First-principles data

compound & symmetry & case & functional & remark & result & measured \\
\hline
Mg₂Cd₃STe₄(11-20) & R3m & 4.5 Å thick & HSE & - & calculated smallest direct gap 3.187 eV & - \\
Cu₂GeSe₃(010) & Cmc2₁ & 10.1 Å thick & HISS & - & calculated smallest direct gap 1.783 eV & bulk Cu2GeSe3 (Imm2): band gap 0.8 eV (thermal gap) \\
BaHgSnS4 & Ama2 & Pb substituting for Ba, 1 in 4 & rev-vdW-DF2 & doubtful: it includes the strain energy of another functional's geometry & substitution energy 3.94 eV & - \\
KNbO3 & P4mm & Mo substituting for Nb, 1 in 6 & vdW-DF & doubtful: it includes the strain energy of another functional's geometry & substitution energy 3.01 eV & - \\
Cs2Cu2Cd2Se3S & Cm & - & r²SCAN & - & calculated band gap 2.18 eV & - \\
Sc₄MoAl₃ & I4/mmm & Ti at the Sc position, Ti doping level: 5% & r²SCAN & - & lattice constant a 4.753 Å; lattice constant c 13.39 Å; mean distance from the doped site to its 14 nearest neighbours 3.046 Å; change in volume per atom -0.886 % & - \\
YAuSi(11-20) & P6₃mc & 8.5 Å thick & r²SCAN+D3(BJ)-ATM+SOC & - & calculated band gap 0.00 eV & - \\
Y2CoAg & P4/mmm & (110) surface, 4.7 Å film & PBEsol+DMFT & - & largest lasting moment of a d shell in the paramagnet 0.305 μB; largest instantaneous moment of a d shell 1.439 μB; mass enhancement of the quasiparticles 1.237 & - \\
Rb₂VF₂Br₄ & I4/mmm & - & GGA-PBEsol & doubtful & mean electron effective mass 7.09 m_e & - \\
NiCu & - & (001) slab, ~12 Å thick, outermost Cu replaced by Mn & HSE & doubtful & work function 4.22 eV & - \\
ScV2Ga4 & I4/mmm & (101) surface, 4.0 Å film & WC & - & calculated band gap 0.00 eV & - \\
V₄PdAu₃Ni₁₆ & P-43m & - & PET-OMat-S (machine-learned potential) & - & formation energy -0.08 eV/atom & - \\
ZrI2 & - & Cl substituting for I (site 1 of 2) in a sheet, 1 in 24 & HSE & - & calculated widest gap near the Fermi level 0.874 eV; calculated gap between filled and empty levels 0.874 eV & - \\
Cu2ZnSiS3Se & Cm & - & SCAN+rVV10 & - & calculated smallest direct gap 1.338 eV & - \\
MnNi₁₄As & P4/mmm & neutral Ni monovacancy (site 1 of 5), supercell size: 32 atoms, reference: pure elements & GGA-PBEsol & - & formation energy 1.54 eV & - \\
TaNb3Ir5 & Imm2 & - & r²SCAN & doubtful: the cells may differ in a second way, such as a distortion that only some of them made, so their differences needn't come from the stated change & lattice constant a 3.922 Å; lattice constant b 8.687 Å; lattice constant c 8.372 Å & - \\